Computed values

Task: estimate the optB88-vdW//r2SCAN+rVV10 result for the reaction C3H7Cl2OSi* + H* → C3H8Cl2OSi at a full inhibitor layer of trichloro(propyl)silane (bound by Si(nPr)Cl3 + H* → SiC3H7Cl2* + HCl; 2.7 per nm²) on amorphous Al₂O₃ with 7.2 OH/nm² (1.11 nm² supercell) (remark: r2SCAN+rVV10 missed its lab check on layers' densities and losses; one patch of a glass that a learned potential made; the slab has a lower form).
Answer: energy barrier to reaction 0.66 eV, reaction energy excluding product desorption 0.63 eV, reaction energy to the separated products 1.83 eV and reaction energy for desorption of the gaseous product 1.19 eV

Task: estimate the DFT-HSE06 result for V_N near the Si₃N₄/GaN interface on the polar faces of GaN (a-Si₃N₄/GaN(0001) Ga-face, interface 1, 5.1 Å into the a-Si₃N₄, site bonded to 3 Si) (remark: one site in one model; this method missed its lab check).
Answer: isotropic 29Si hyperfine splitting constant of the atom bearing the most spin density, in the 0 charge state -589.8 MHz

Task: estimate the RPBE on rescaled r2SCAN geometries result for a freestanding (110) thin film (t = 0.68 nm) of Ir (space group Fm-3m) (slab of 5 atomic layers, ordered N adlayer (9.5 atoms/nm²) on the top surface).
Answer: N(EF) per atom of the conductor 1.51 states/(eV atom)

Q: What does r2SCAN+rVV10 give for the reaction SiH3CH3(g) → SiH2CH3* + H* (dissociative adsorption) at two neighbouring atoms of a step's edge (bare Si and bare Si) on stepped Si(001)-(2×1) with nonrebonded SB steps, H-terminated except at the reaction site (4.73 nm² surface cell) (remark: this method missed its lab check on barriers; a spin crossing wasn't calculated)?
A: The activation barrier relative to the adsorbed state is 0.15 eV, the TS energy vs. separated reactants is -0.12 eV, the barrier for the reverse reaction is 2.25 eV and the ΔE‡_overall, largest rise from any state to a subsequent one is 0.15 eV.

Task: estimate the r2SCAN+rVV10 result for the reaction Zn* + F* + iPrOH(g) → Zn(OiPr)* + HF(g) at a top Zn atom (originally bonded to 4 F and 1 O) on fluorinated (10-10) facet of wurtzite-phase ZnO carrying 11.9 F per square nanometre (1.34 nm² surface cell) (remark: not checked against measurements; the surface is metastable, as it has a lower form).
Answer: ΔE_rxn for the ligand-uptake step -0.30 eV

Q: What does optB88-vdW//rev-vdW-DF2 give for the reaction CH* → C* + H* on Si-terminated tetragonal WSi2(112) (remark: not checked against measurements; the surface itself rearranges)?
A: The reaction energy with each species adsorbed separately is 0.76 eV.

Q: What does harmonic transition-state theory on rev-vdW-DF2 give for the reaction Ti(CH3CH(CH3)O)* → Ti(CH3C(CH3)O)* + H* on Si-terminated C54-TiSi2(111) (remark: this method missed its lab check on barriers; the barrier may be too low, as DFT didn't follow the whole path; the saddle is mainly another motion than the bond's breaking)?
A: The log10 k_fwd (s⁻¹) at 200 °C is 2.8, the log10 k_fwd (s⁻¹) at 300 °C is 4.6, the log10 k_fwd (s⁻¹) at 400 °C is 5.8 and the log10 of the site-normalized backward rate constant in s⁻¹ at unit coverages, 300 °C is 9.0.

Q: What does scalar-relativistic ωB97M-V give for the C–Ru pair (neutral atoms, isolated) (head-on approach along the lowest potential curve found, at the stated c.m. energy) (remark: not checked against measurements)?
A: The distance of closest approach at 1 eV is 1.215 angstrom, the distance of closest approach at 3 eV is 1.183 angstrom, the distance of closest approach at 10 eV is 1.102 angstrom, the distance of closest approach at 30 eV is 0.974 angstrom, the distance of closest approach at 100 eV is 0.794 angstrom and the distance of closest approach at 300 eV is 0.606 angstrom.

Task: estimate the r2SCAN+rVV10//rev-vdW-DF2 result for the reaction H2* → 2 H* on Mo(110) precovered with 10.7 F per nm² (1.12 nm² cell) (remark: not checked against measurements; an adsorbed state may be short-lived; the layer has a lower arrangement that the search missed).
Answer: reaction energy with each species adsorbed separately -0.89 eV

Task: estimate the HSE06 on r2SCAN geometries result for a Zn atom (bonded to 5 O; 3.80 Å from the defect) at an O vacancy (charge 0; the missing O was bonded to 2 In, 1 Ga and 1 Zn; nearest metals Zn at 1.5 Å, Ga at 1.6 Å, In at 2.3 Å, In at 2.6 Å and Zn at 3.8 Å) in low-density a-InGaZnO₄ model with ρ = 5.53 g·cm⁻³ (remark: such values missed their lab check; a learned potential made the glass; the sign means little, as η is near 1).
Answer: ⁶⁷Zn quadrupolar coupling constant C_Q -14.5 MHz

Task: estimate the rev-vdW-DF2//r2SCAN+rVV10 result for the reaction Mo(C6H6)2 → C12H11Mo* + H* (by C-H scission) on Cu₂O(100) model of the Cu native oxide, with 5.6 bridging OH sites per nm² (1.43 nm² supercell) (remark: r2SCAN+rVV10 missed its lab check on barriers; a lower path may exist; a structure isn't fully relaxed).
Answer: apparent activation energy relative to the separated reactants 0.81 eV

Q: What does PBEsol ΔSCF on HSE06 geometries give for a Hf atom (bonded to 5 O at 1.93 to 2.25 Å; 2.4 Å from the defect's centre; 0.5 Å into the amorphous HfO2 from the interface) at an O vacancy with added 2 H (charge +4; 1.2 Å into the amorphous InGaZn4O7 from the interface) in a stack of a-HfO₂-coated a-InGaZn₄O₇ (remark: atoms' shifts narrowly missed their lab check; one small model of the interface; includes a wider rearrangement of the stack; the passivant doesn't stay bonded at the defect; the frozen core made Hf's shifts 21% too large in test molecules)?
A: The Hf 4f binding energy shift with respect to the same atom without the defect is 0.65 eV, the initial-state term of ΔEB(Hf 4f) relative to the same atom in the defect-free model is 0.67 eV and the core-hole screening contribution to the Hf 4f shift with respect to the same atom in the absence of the defect is -0.02 eV.